crystal; symmetry; case; functional; remark; result; expt.
CoPd; -; (100) film, about 8 Å thick ({110} on the underlying cubic axes); DFT-LDA; -; "near-Fermi-level density of states (DOS, window half-width ≈ 0.2 eV) 1.135 states/eV per atom; spin polarization near E_F -72.85 %; maximum site-projected spin moment 1.997 μ_B"; -
4H-cadmium(II) iodide; -; -; r2SCAN+D4; -; hole effective mass (harmonic mean over directions) 0.744 m₀; -
TiFe; -; film with its surfaces parallel to the (110) planes, thickness ~12 Å, Zn replacing the outermost Fe atoms; GGA-PBEsol; -; near-Fermi-level density of states (DOS, window half-width ≈ 0.2 eV) 0.771 states/eV per atom; -
Pb4Te3Se; -; nanosheet; rev-vdW-DF2; doubtful; electron affinity (EA) 3.27 eV; -
Hf2VRh(1 1 0) surface; P4/mmm; 6.8 Å thin film; r²SCAN; -; near-Fermi-level density of states (DOS, window half-width ≈ 0.2 eV) 1.426 states/eV per atom; -
Co2NiSi6; Immm; Cu-for-Co substitution (Cu(Co)), 25% Cu-doped; GGA-PBEsol; -; near-Fermi-level density of states (DOS, window half-width ≈ 0.4 eV) 0.201 states/eV per atom; -
CaF2; -; (010) film, about 7 Å thick; GGA-PBE; -; ionisation energy 7.95 eV; -
CdSiN2(11-20) surface; R3m; 9.5 Å thin film; SCAN; -; electron affinity (EA) 4.66 eV; -
Ge4Se3S; -; nanosheet; PET-OMAD-S (machine-learned potential); -; formation enthalpy -0.19 eV per atom; -
KAgGeF6; F-43m; Sb substituting for Ge, 1 in 4; r²SCAN; -; "theoretical largest gap near E_F 1.686 eV; theoretical occupied-unoccupied gap 0.270 eV"; -
HfTiSi2O8; I-4m2; -; WC; -; volume 10.2 Å³/atom; -
KC; Immm; -; HSE03; -; theoretical band gap E_g 4.27 eV; -
HfZrS2Se2; P3m1; ε_biaxial = +2.4%, strain plane (0001); PBE+D3(BJ); -; "unit cell dimension a 3.759 Å; c-axis length 11.69 Å"; -
body-centered cubic tungsten; -; -; EAM (force field); -; "G_VRH 158.5 GPa; polycrystalline Young's modulus (Hill) 405.9 GPa; elastic stiffness constant C11 514.8 GPa; elastic stiffness constant C12 204.8 GPa; elastic stiffness constant C44 160.9 GPa; isotropic Poisson ratio (VRH) 0.280"; shear modulus 160 GPa (bcc, polycrystal), Young's modulus 410 GPa (bcc), C11 523.3 GPa (single crystal, 298 K), C12 205 GPa (bcc), C44 160.6 GPa (single crystal), Poisson's ratio 0.27 (298 K, typical handbook value, wrought metal)
PtPdNi2Si2Ge2; Pm; -; PET-OMat-S (machine-learned potential); -; "G_VRH 55.90 GPa; polycrystalline Young's modulus (Hill) 148.3 GPa; max. Γ phonon freq. (computed cell) 360.2 cm^-1; mixing energy relative to PtPdNi2Si4 and PtPdNi2Ge4 in the Pm structure 28.16 meV/atom"; -
HfTiGe2; P21/m; -; GGA-PBEsol; -; Fermi-level density of states 0.202 states/eV per atom; -